Simulation summary

According to vdW-DF3-opt2, S3 Se1 Zn4 (P-43m, no. 215) has an enthalpy of formation of -0.8 eV per atom. At the HSE12 level, Cu2 Ge4 V1 Zr1 (P4mm, no. 99) (on the lattice of NbVCu2Ge4) shows a computed band gap of 0.0 eV. At the M08-SO level, MgTlF3 fluoroperovskite shows a computed band gap of 7.5 eV. According to DFT (LDA), Co2 In1 Mn1 (Fm-3m, no. 225) has a N(E) within ~0.2 eV of EF of 0.693 states/eV per atom, an average Fermi velocity of 1.990 10⁵ m/s, a spin polarisation in the vicinity of the Fermi level of 60.79 % and a highest spin magnetic moment among all atomic sites of 2.684 μ_B. According to EAM (force field), Au5 Ti1 (Cmmm, no. 65) (at 10 GPa) has a lowest zone-centre optic mode frequency (negative when imaginary) of 79.01 1/cm. According to DFT-r2SCAN, Mo2 Nb1 Si6 (C222, no. 21) has a length of lattice vector a of 4.683 Å, a lattice parameter b of 8.053 Å, a unit cell dimension c of 6.536 Å, a D_calc of 6.107 g/cm³, a mean nearest-neighbor separation of 2.544 Å and a shortest Nb nearest-neighbour distance of 2.586 Å. At the HSEsol level, As1 Be2 P3 Si2 (C2, no. 5) shows a computed min. direct gap of 1.691 eV. According to DFT-PBEsol, F6 Ga1 La1 (Fm-3m, no. 225) has a Poisson's ratio from the Hill-averaged bulk and shear moduli of 0.340.